HSE06 run on wurtzite AlN (P63mc), Sc on Al's site next to a vacancy of Al, charge 0, spin 3/2, about Cs symmetry, nucleus: Sc with 4 N at 2.00 to 2.11 Å, part of the defect, 4.44 Å from the atom with the most spin (remark: not checked against measurements) finished: eQV_zz/h at the ⁴⁵Sc nucleus = -18.8 MHz, η_EFG = 0.43
PBEsol with a finer k-mesh on r2SCAN+rVV10 geometries run on ferroelectric o-phase (Pca21) Hf₀.₅Zr₀.₅O₂ (001) layer between two grounded Zr (0001) contacts, 8 cation planes thick, ordered alloy, hcp Zr strained to fit the film, abrupt single-domain model, polarization counted from cubic fluorite, polarized from bottom to top, with one O moved from the film's outermost layer into the electrode at the bottom interface, one per 79 Å², neutral cell (remark: the same calculation in r2SCAN+rVV10 missed its lab check; the electrode is strained by up to 6.6%; an electrode reconstructed) finished: energy to remove that O from the film and insert it into the electrode = -0.17 eV
HSE06 run on sapphire (aluminum oxide), Re(Al) defect, total magnetic moment 1 μB for q = -3 and 0 μB for q = -4 (remark: one charge is never the lowest (negative U); an unsure charge correction) finished: (3-/4-) charge transition level above the VBM = 6.87 eV, (3-/4-) charge transition level below the CBM = 1.24 eV
r2SCAN run on cubic yttria, Hf(Y)–Oᵢ pair, charge -1, C1 symmetry, local vibrational mode: the 2nd highest of 3 (remark: its lab check passed, but had no case like this; may lie within the host's longitudinal optical band) finished: harmonic vibrational frequency = 638 1/cm, harmonic wavenumber after ¹⁶O → ¹⁸O isotopic substitution of the defect's oxygen = 633 1/cm, harmonic vibrational frequency with one ¹⁶O atom 2.49 Å from the defect's O replaced by ¹⁸O = 632 1/cm
HSE06 on r2SCAN geometries run on amorphous GaZnO_x (Ga/Zn = 5/1), O atom (bonded to 2 Ga; to 3 Ga without the defect; 3.72 Å from the defect) at an O vacancy (charge +2; the missing O was bonded to 3 Ga; nearest metals Ga at 2.0 Å, Ga at 2.2 Å, Ga at 2.2 Å, Ga at 3.1 Å and Ga at 3.6 Å) (remark: such values missed their lab check; a learned potential made the glass; the sign means little, as η is near 1) finished: electric quadrupole coupling constant C_Q of the O-17 nucleus = 5.12 MHz
r2SCAN run on Si dangling bond (backed by two Si and one O) with added CH3 near the interface of HfO2/SiO2 on Si(001), at a depth of 0.5 Å in Si, measured from interface 4 between its lower (001) face and SiO₂ (remark: one site in one model; its depth differs with its charge; this method missed its lab check) finished: C–H interatomic distance, q = 0 = 1.094 Å, ν̃_harm(C-H), charge state 0 = 3060 1/cm, anharmonic C–H stretch-mode frequency at charge state 0 = 2943 1/cm, harmonic C–deuterium stretch wavenumber, q = 0 = 2246 1/cm, anharmonically corrected C-D stretch wavenumber for charge state 0 = 2183 1/cm
RPBE on rescaled r2SCAN geometries run on tantalum arsenide (I4₁md), isolated 2.93 nm thick (001) slab, 20 atomic planes, top and bottom surfaces differ, upper one terminated by Ta (remark: not checked against measurements) finished: energy per atom relative to the bulk crystal at 0 K = 0.144 eV per atom, surface excess energy based on nominal area at 0 K = 1.91 J m-2
r2SCAN+rVV10 run on freestanding (101)-oriented Hf₀.₅Zr₀.₅O₂ thin film 8 cation layers thick, cut from the ferroelectric orthorhombic Pca2_1 phase, spontaneous polarization along c, Hf/Zr/Hf/Zr plane sequence, top and bottom surfaces each with 1 NH₃ added per 37 Å² (remark: not checked against measurements; it may have no barrier to the lower form; only metastable) finished: polar displacement at the film centre normalised to bulk, projected on the bulk polarisation direction = 53 %, magnitude of the lateral cation–anion polar displacement at the film's mid-thickness = 0.161 Å, cation off-centering with respect to the anion sublattice in the middle of the film, toward the positive face = 0.057 Å